At the PW6B95-D3(BJ)//ωB97X-D3(BJ) level, the reactant complex of the gas-phase reaction Al(CH3CH(CH3)O)(CH3)2 + Si(NH2)(OSiH3)3 → Al(NHSi(OSiH3)3)(CH3CH(CH3)O)(CH3) + CH4 (singlet; second reactant: a molecular model of an amino group on oxide; surface modeled: silicon oxynitride) (remark: not checked against measurements) shows an enthalpy at 298 K relative to the separated reactants of -118.9 kJ/mol. At the PBE0-D3(BJ)//ωB97X-D3(BJ) level, the reactant complex of the gas-phase silylation NiCl2 + Si2H6 → Ni(SiH3)Cl + SiH3Cl (triplet) (remark: not checked against measurements) shows an enthalpy at 298 K relative to the separated reactants of -41.2 kJ/mol. According to PBE0-D3(BJ)//ωB97X-D3(BJ), the IrF6···N2H4 precursor complex on the gas-phase protolysis pathway to Ir(NH2NH)F5 + HF (quartet electronic state) (remark: not checked against measurements; strong spin-orbit coupling is left out) has an enthalpy at 298 K relative to the separated reactants of -202.4 kJ/mol. According to PW6B95-D3(BJ)//ωB97X-D3(BJ), the reactant complex of the gas-phase abstraction Ni(tmeda)Cl2 + CH3 → Ni(CH3N(CH3)CH2CHN(CH3)CH3)Cl2 + CH4 (doublet; tmeda: tetramethylethylenediamine) (remark: not checked against measurements; spin-contaminated) has an enthalpy at 298 K relative to the separated reactants of 9.3 kJ/mol. At the PBE0-D3(BJ)//ωB97X-D3(BJ) level, the product complex of the gas-phase silylation HfCl4 + SiHCl3 → Hf(SiCl3)Cl3 + HCl (singlet) (remark: not checked against measurements) shows an enthalpy at 298 K relative to the separated reactants of 153.1 kJ/mol. At the ωB97M-V//ωB97X-D3(BJ) level, the precursor complex for gas-phase formation of Mo(CH3O)(OH)Cl3 by addition of MoOCl3 and CH3OH (spin-1/2 state) (remark: not checked against measurements) shows an enthalpy at 298 K relative to the separated reactants of -102.0 kJ/mol. According to PW6B95-D3(BJ)//ωB97X-D3(BJ), the reactant complex of the gas-phase oxidative addition Ir(C2H4)Cp + NH3 → IrH(C2H4)(NH2)Cp (calculated as a singlet) (remark: not checked against measurements) has an enthalpy at 298 K relative to the separated reactants of -111.9 kJ/mol. According to r2SCAN-D4//ωB97X-D3(BJ), the reactant complex of the gas-phase reaction HfCpCl3 + SiH3NHSiH3 → Hf(N(SiH3)2)Cl3 + CpH (singlet; second reactant: a molecular model of an imide bridge; surface modeled: silicon nitride) (remark: not checked against measurements) has an enthalpy at 298 K relative to the separated reactants of -22.6 kJ/mol. At the PBE0-D3(BJ)//ωB97X-D3(BJ) level, the reactant complex of the gas-phase protolysis IrF6 + CH3OH → Ir(CH3O)F5 + HF (quartet) (remark: not checked against measurements; strong spin-orbit coupling is left out) shows an enthalpy at 298 K relative to the separated reactants of -8.4 kJ/mol. At the PBE0-D3(BJ)//ωB97X-D3(BJ) level, the complex between the products Rh(NH2NH)F5 and HF of the gas-phase RhF6 + N2H4 protolysis (quartet electronic state) (remark: not checked against measurements) shows an enthalpy at 298 K relative to the separated reactants of -338.5 kJ/mol. At the PW6B95-D3(BJ)//ωB97X-D3(BJ) level, an intermediate in the insertion reaction SiHCl3 + SiH2 → SiH3SiCl3 in the gas phase (singlet spin state, old bonds retained alongside the new) (remark: not checked against measurements) shows an enthalpy at 298 K relative to the separated reactants of -89.4 kJ/mol. According to ωB97M-V//ωB97X-D3(BJ), the reactant complex of the gas-phase reaction MoOF4 + cyclo[NHSiH2NHSiH2] → Mo(cyclo[NSiH2NHSiH2])(OH)F4 (singlet; second reactant: a molecular model of a silazane ring of two Si; surface modeled: silicon nitride) (remark: not checked against measurements; a structure keeps a stray imaginary mode) has an enthalpy at 298 K relative to the separated reactants of -41.8 kJ/mol. According to r2SCAN-D4//ωB97X-D3(BJ), the product complex of the gas-phase reaction Zr(N(CH3)2)4 + Si(OH)(NH2)3 → Zr(OSi(NH2)3)(N(CH3)2)3 + HN(CH3)2 (singlet; second reactant: a molecular model of a silanol on nitride; surface modeled: silicon nitride) (remark: not checked against measurements) has an enthalpy at 298 K relative to the separated reactants of -157.1 kJ/mol. According to ωB97M-V//ωB97X-D3(BJ), the reactant complex of the gas-phase reaction Al(CH3CH(CH3)O)(CH3)2 + HOSiH2OSiH2OH → Al(OSiH2OSiH2OH)(CH3CH(CH3)O)(CH3) + CH4 (singlet; second reactant: a molecular model of a pair of neighbouring silanols; surface modeled: silica) (remark: not checked against measurements) has an enthalpy at 298 K relative to the separated reactants of -121.4 kJ/mol. According to ωB97M-V//ωB97X-D3(BJ), the product complex for the gas-phase abstraction reaction WO2Cl2 + SiH3 → WO2Cl + SiH3Cl (spin-1/2 state) (remark: not checked against measurements; strong spin-orbit coupling is left out) has an enthalpy at 298 K relative to the separated reactants of -65.5 kJ/mol. At the ωB97M-V//ωB97X-D3(BJ) level, the reactant complex of the gas-phase oxidative addition Ru(C2H5)Cp(CO) + Si2H6 → Ru(C2H5)(SiH3)2Cp(CO) (calculated as a singlet) (remark: not checked against measurements) shows an enthalpy at 298 K relative to the separated reactants of -95.3 kJ/mol. According to PBE0-D3(BJ)//ωB97X-D3(BJ), the complex of WO2(C2H5)Cl with Zn(C2H5)Cl formed when WO2Cl2 and Zn(C2H5)2 exchange ligands in the gas phase (calculated as a singlet) (remark: not checked against measurements) has an enthalpy at 298 K relative to the separated reactants of -111.2 kJ/mol. According to PBE0-D3(BJ)//ωB97X-D3(BJ), a ligand-exchange intermediate for HfCl4(g) + AlH3(g) → HfHCl3(g) + AlH2Cl(g) (singlet spin state, old bonds retained alongside the new) (remark: not checked against measurements) has an enthalpy at 298 K relative to the separated reactants of -107.1 kJ/mol. At the ωB97M-V//ωB97X-D3(BJ) level, a ligand-exchange intermediate for TaF5(g) + Al(CH3)2Cl(g) → TaClF4(g) + Al(CH3)2F(g) (singlet spin state, old bonds retained alongside the new) (remark: not checked against measurements) shows an enthalpy at 298 K relative to the separated reactants of -129.9 kJ/mol. At the ωB97M-V//ωB97X-D3(BJ) level, the product complex of the gas-phase reaction Zr(N(CH3)2)4 + Si(NH2)4 → Zr(NHSi(NH2)3)(N(CH3)2)3 + HN(CH3)2 (singlet; second reactant: a molecular model of an amino group; surface modeled: silicon nitride) (remark: not checked against measurements) shows an enthalpy at 298 K relative to the separated reactants of -103.7 kJ/mol. According to PW6B95-D3(BJ)//ωB97X-D3(BJ), the product complex of the gas-phase reaction Hf(N(CH3)2)3Cp + SiH3OH → Hf(N(CH3)2)2(OSiH3)Cp + HN(CH3)2 (singlet; second reactant: a molecular model of a lone silanol, in its smallest model; surface modeled: silica) (remark: not checked against measurements) has an enthalpy at 298 K relative to the separated reactants of -136.5 kJ/mol. According to r2SCAN-D4//ωB97X-D3(BJ), the ZrCl4···CH3OH precursor complex on the gas-phase protolysis pathway to Zr(CH3O)Cl3 + HCl (calculated as a singlet) (remark: not checked against measurements) has an enthalpy at 298 K relative to the separated reactants of -74.2 kJ/mol. According to r2SCAN-D4//ωB97X-D3(BJ), the reactant complex of the gas-phase oxidative addition Ir(Me-amd)(CO)2 + HCl → IrH(Me-amd)Cl(CO)2 (singlet; Me-amd: N,N'-dimethylacetamidinate) (remark: not checked against measurements) has an enthalpy at 298 K relative to the separated reactants of -40.9 kJ/mol. According to ωB97M-V//ωB97X-D3(BJ), the reactant complex of the gas-phase abstraction Ru(chd)(CO)3 + CH3 → Ru(cyclo[CH2CHCHCHCHCH])(CO)3 + CH4 (doublet; chd: 1,3-cyclohexadiene) (remark: not checked against measurements) has an enthalpy at 298 K relative to the separated reactants of -3.0 kJ/mol. According to ωB97M-V//ωB97X-D3(BJ), the entrance-channel complex of the gas-phase Zn(C2H5)2 + CH3 → Zn(CH3CH)(C2H5) + CH4 abstraction (spin-1/2 state) (remark: not checked against measurements) has an enthalpy at 298 K relative to the separated reactants of -12.0 kJ/mol. According to PW6B95-D3(BJ)//ωB97X-D3(BJ), the reactant complex of the gas-phase reaction Si(OCH3)3(CH2CH2CH3) + Si(O)(OSiH3)2 → Si(OCH3)(OSiH3)2(OSi(OCH3)2(CH2CH2CH3)) (singlet; second reactant: a molecular model of a silanone, which is an Si=O; surface modeled: silica) (remark: not checked against measurements) has an enthalpy at 298 K relative to the separated reactants of -142.0 kJ/mol. According to PBE0-D3(BJ)//ωB97X-D3(BJ), the reactant complex of the gas-phase reaction HfCpCl3 + Si(OH)2(OSiH3)2 → Hf(OSi(OH)(OSiH3)2)CpCl2 + HCl (singlet; second reactant: a molecular model of a geminal silanol; surface modeled: silica) (remark: not checked against measurements) has an enthalpy at 298 K relative to the separated reactants of -61.5 kJ/mol. According to ωB97M-V//ωB97X-D3(BJ), the reactant complex of the gas-phase reaction Hf(CH3O)3Cp + cyclo[OSiH2OSiH2OSiH2] → Hf(OSiH2OSiH2OSiH2OCH3)(CH3O)2Cp (singlet; second reactant: a molecular model of a siloxane ring of three Si; surface modeled: silica) (remark: not checked against measurements) has an enthalpy at 298 K relative to the separated reactants of -63.5 kJ/mol. According to PW6B95-D3(BJ)//ωB97X-D3(BJ), a ligand-exchange intermediate for MoO2I2(g) + Al(CH3)2Cl(g) → MoO2ClI(g) + Al(CH3)2I(g) (singlet spin state, old bonds retained alongside the new) (remark: not checked against measurements) has an enthalpy at 298 K relative to the separated reactants of -42.2 kJ/mol. At the PBE0-D3(BJ)//ωB97X-D3(BJ) level, the product-side complex on the gas-phase pathway from MoOF4 + Si(NH2)3 to MoF4 + Si(O)(NH2)3 (doublet; second reactant: a molecular model of a K centre, which is a threefold Si with an unpaired electron; surface modeled: silicon nitride) (remark: not checked against measurements) shows an enthalpy at 298 K relative to the separated reactants of -324.0 kJ/mol. According to ωB97M-V//ωB97X-D3(BJ), the complex between the products MoBr3 and HBr of the gas-phase MoBr4 + H abstraction reaction (quartet electronic state) (remark: not checked against measurements) has an enthalpy at 298 K relative to the separated reactants of -116.3 kJ/mol. According to PW6B95-D3(BJ)//ωB97X-D3(BJ), an intermediate in the insertion reaction CrO2Cl2 + SiH2 → CrO2(SiH2Cl)Cl in the gas phase (singlet spin state, old bonds retained alongside the new) (remark: not checked against measurements) has an enthalpy at 298 K relative to the separated reactants of -114.0 kJ/mol.